{"compound": "InAlPSb", "space_group": "No. 26", "method": "r2SCAN50", "calculated widest gap near the Fermi level [eV]": 3.122, "calculated gap between filled and empty levels [eV]": 3.122}
{"compound": "(100) BaAu3Si surface", "space_group": "No. 107", "system": "7.0 Å thick", "method": "hybrid DFT (HSE06)", "density of states within about 0.2 eV of the Fermi level [states/eV per atom]": 0.322}
{"compound": "Sc2Ge2Te5", "space_group": "Cm", "method": "optPBE-vdW", "hole mass (harmonic mean over directions) [m_e]": 0.212}
{"compound": "SrPd4In", "space_group": "No. 216", "system": "K-for-Sr substitution (K_Sr), 25% K substitution", "method": "DFT (r2SCAN)", "lattice constant a [Å]": 7.667, "mean distance from the doped site to its 16 nearest neighbours [Å]": 3.202, "change in volume per atom [%]": -0.229}
{"compound": "LaSc2In3", "space_group": "No. 123", "system": "Mn-for-Sc substitution (Mn_Sc), on 1 of 8 sublattice sites", "method": "DFT (PBEsol)", "density of states within about 0.4 eV of the Fermi level [states/eV per atom]": 0.791, "spin polarisation near the Fermi level [%]": -2.46, "net spin moment of the cell [μB]": 4.22, "largest spin moment on one atom [μB]": 3.706}
{"compound": "T′-La2CuO4", "space_group": "No. 139", "system": "Gd-for-La substitution (Gd_La), on 1 of 10 sublattice sites", "method": "DFT (r2SCAN)", "density of states within about 0.4 eV of the Fermi level [states/eV per atom]": 0.136, "spin polarisation near the Fermi level [%]": 9.63, "net spin moment of the cell [μB]": 6.455, "largest spin moment on one atom [μB]": 6.916}
{"compound": "Mn2Ag13Bi6O18", "space_group": "R3m", "system": "far pair", "method": "SCAN+rVV10", "remark": "doubtful: it includes the strain energy of another functional's geometry", "interaction energy of the pair (negative for attraction) [eV]": 1.561}
{"compound": "MgLaPt4Al2", "space_group": "No. 166", "system": "neutral La-on-Mg antisite (La_Mg), 32-site supercell", "method": "r2SCAN+SOC", "density of states within about 0.4 eV of the Fermi level [states/eV per atom]": 0.385}